Simulation summary

With PBE, we obtain for the potassium silver thallium iodide K2AgTlI6 (No. 225) (at 2 GPa) an a of 11.67 Å, a crystal density of 4.813 g/cm3, an average nearest-neighbor distance of 3.119 Å and a mean distance d_avg of the 6 nearest atoms from the Tl site of 2.985 Å.